r²SCAN+rVV10 predicts that a Zr atom (bonded to 4 Cl, and to 2 O of the surface) of intact adsorbed ZrCl4 on InGaZnO4 (amorphous, 6.9 surface OH per nm²) (coverage = 0.86/nm2) (remark: one small patch, and a learned potential made the glass; the surface is metastable, as it has a lower form; a bond of the surface opens) has a min. Zr-Cl bond distance of 2.41 angstrom, a longest Zr–Cl bond length of 2.59 angstrom, a shortest adsorbate–surface Zr–O distance of 2.00 angstrom, a Zr-O bond length to surface (max) of 2.22 angstrom and a height z (z = 0 at the top heavy atom of the adsorbate-free surface) of 0.1 angstrom.